DFT results

Crystal & Space group & Method & Bulk modulus [GPa] \\
\hline
CdHg2Zn3Se6 & P3m1 & PBEsol & 56 \\